DFT results

- Hf3Ti2Ge3 [P63/mcm], neutral Ge_i center, calculated in a cell of 32 atoms: DFT-r2SCAN density of states within about 0.4 eV of the Fermi level 0.493 states/eV per atom
- Sn2BiSb3Te8 [Cm], neutral V_Sb center (site 2 of 3), 42-atom supercell, referenced to the pure elements: rVV10 (remark: doubtful) formation energy 1.34 eV